First-principles data

At the WC level, lithium at a substitutional site (Li_La) in β-lanthanum metal (substituted fraction x = 1/27) (remark: doubtful: it includes the strain energy of another functional's geometry) shows a ΔE_sub of 0.5 eV.
At the PET-OMat-S (machine-learned potential) level, Fe substituting for Mg in zinc-blende MgSe [F-43m] (1 in 27) shows a ΔE_sub of 2.7 eV.
According to PET-OMat-S (machine-learned potential), cadmium substituting for tin (Cd_Sn) in zeta′-Au5Sn (substituted fraction x = 1/4) has a ΔE_sub of -0.2 eV.
According to r²SCAN, niobium substituting for tantalum (Nb_Ta) in CrTaV4 [F-43m, #216] (substituted fraction x = 1/4) has a ΔE_sub of 0.3 eV.